Computed values

Q: What does LDA on r2SCAN+rVV10 geometries give for an unsupported (101) nanosheet comprising 6 cationic layers of t-HfO₂ (P42/nmc) (indexed on a 3.6 × 3.6 × 5.2 Å cell, with 2 H2O taken up on each face, doped with 2 Al for Hf and 1 O vacancy per 45 Å² cell, dopants in the second cation layer at the face with the lower vacuum level before doping) (remark: not checked against measurements; includes the doped film's leaving its phase; sensitive to the arrangement of H)?
A: The Δ(ΔE_vac) on doping (higher minus lower vacuum-level face of the undoped film) is 2.31 eV.

Task: estimate the r2SCAN on r2SCAN+rVV10 geometries result for a freestanding Hf₀.₅Zr₀.₅O₂ membrane with (001) faces and 6 cation layers, derived from the polar oIII polymorph (Pca2_1) (polar axis ∥ c, Hf–Zr alternating planes, 1×2 cell, 2(OH⁻ on +P face + H⁺ on −P face), 2 Lu on Hf and 1 V_O per 53 Å² cell, dopants away from both surfaces in the middle layers) (remark: not checked against measurements; includes a rearrangement of a face; sensitive to the arrangement of H; its sign can depend on which middle layer the dopants took).
Answer: dopant-induced shift in the vacuum-level step ΔE_vac (P+ surface minus P− surface) -1.21 eV

Task: estimate the r2SCAN on r2SCAN+rVV10 geometries result for a freestanding ZrO₂ membrane with (111) faces and 6 cation layers, derived from the polar oIII polymorph (Pca2_1) (polar axis c, with 1 × (OH⁻ added on the positive face and H⁺ added on the negative face), doped with 1 Ti for Zr per 46 Å² cell, dopants in the middle layers) (remark: not checked against measurements; sensitive to the arrangement of H; its sign can depend on which middle layer the dopants took).
Answer: dopant-induced shift in the vacuum-level step ΔE_vac (P+ surface minus P− surface) 0.00 eV

Task: estimate the r2SCAN+rVV10 result for a vacuum-separated ZrO₂ (1̄11) slab containing 6 cation layers and constructed from the monoclinic structure (space group P21/c) (H₂O-covered faces (2 per face), doped with 2 Y on Zr sites and 1 O vacancy per 44 Å² cell, dopants in the topmost cation layer) (remark: not checked against measurements; sensitive to the arrangement of H).
Answer: ΔE_vac(doped) − ΔE_vac(undoped) with ΔE_vac taken as dopant-side face minus far face -1.45 eV